Computed values

| crystal | system | method | remark | result |
|---|---|---|---|---|
| amorphous Al2O3 with 7.2 OH per nm² | surface O atom (bonded to H and Al, and to Nb of the adsorbate; 0.5 Å below the adsorbate-free surface's top heavy atom) beside intact adsorbed NbCl5, coverage 0.90 per nm² | r2SCAN+rVV10 | one small patch, and a learned potential made the glass; the surface is metastable, as it has a lower form | O–H bond length 0.96 angstrom; O–Al bond length 1.91 angstrom; distance from surface O to the bonded Nb atom of the adsorbate 2.12 angstrom |
| silanol-terminated SiO$_2$ (α-cristobalite, (101) face) with 4.9 single ≡Si–OH sites per nm² | surface O atom (bonded to H, and to Ge of the adsorbate; accepting an H bond from O, donating an H bond to O; 0.6 Å above the adsorbate-free surface's top heavy atom) beside reacted GeH2 (turned into GeH3O (with OH from the slab, on Si)), coverage 0.61 per nm² | r2SCAN+rVV10 | other products may be lower | O–H bond length 0.97 angstrom; distance from surface O to the bonded Ge atom of the adsorbate 1.82 angstrom; H-bond distance between its own H and the accepting O atom 1.91 angstrom; d(H···A) of the H-bond accepted from O 1.72 angstrom |
| amine-functionalized monoclinic HfO$_2$(001) bearing 3.8 bridging NH$_2$ and 3.8 bridging OH groups per square nanometer | surface O atom (bonded to H and 2 Hf, and to Hf of the adsorbate; donating an H bond to O; 0.9 Å below the adsorbate-free surface's top heavy atom) beside the adsorbed product of the step N-H* + HfCl4 → N-HfCl3* + HCl, coverage 0.95 per nm² | r2SCAN+rVV10 | the surface is metastable, as it has a lower form; the product may have lower forms | O–H bond length 0.97 angstrom; distance from O to its nearest bonded Hf neighbour 2.23 angstrom; largest bond length d(O–Hf) 2.24 angstrom; distance from surface O to the bonded Hf atom of the adsorbate 2.35 angstrom; H-bond distance between its own H and the accepting O atom 2.07 angstrom |
| am-InGaZnO$_4$ with a surface OH concentration of 6.9 per nm² | surface O atom (bonded to H and Ga, and to Hf of the adsorbate; 0.8 Å above the adsorbate-free surface's top heavy atom) beside the adsorbed product of the step O-H* + HfCl4 → O-HfCl3* + HCl, coverage 0.86 per nm² | r2SCAN+rVV10 | one small patch, and a learned potential made the glass; the surface is metastable, as it has a lower form; the product may have lower forms | O–H bond length 0.96 angstrom; O–Ga bond length 1.91 angstrom; distance from surface O to the bonded Hf atom of the adsorbate 2.13 angstrom |